First-principles data

Compound	Space group	Case	Theory	Remark	Result
Ca2ZnN2	I4/mmm	calcium vacancy (VCa)	r2SCAN with HSE06 band edges	further charges may be stable	transition level ε(2+/2-) measured from the VBM 0.54 eV; transition level ε(2+/2-) measured down from the CBM 1.11 eV
4H-SiC	P63mc	vanadium (V, which isn't a vacancy) on Si's site next to interstitial F	HSE	-	transition level ε(-/2-) measured from the VBM 2.36 eV; transition level ε(-/2-) measured down from the CBM 0.78 eV
Be2PN3	Cmc21	Li on Be's site	HSE	further charges may be stable	transition level ε(0/-) measured from the VBM 0.95 eV; transition level ε(0/-) measured down from the CBM 5.38 eV
luzonite-type In3GaAs4	P-43m	silicon replacing gallium (SiGa)	r2SCAN+rVV10 with HSE06 band edges	-	transition level ε(+/0) measured from the VBM 0.58 eV; transition level ε(+/0) measured down from the CBM 0.00 eV